{"compound": "SnZrO3", "space_group": "R-3", "system": "sheet, 3 layers", "method": "rVV10", "m_h* (harmonic average over directions) [mₑ]": 0.635}
{"compound": "Ir2Co3Ag", "space_group": "P3m1", "system": "(11-20)-oriented surface, 5.3-Å-thick slab", "method": "PBEsol", "work function Φ [eV]": 4.85}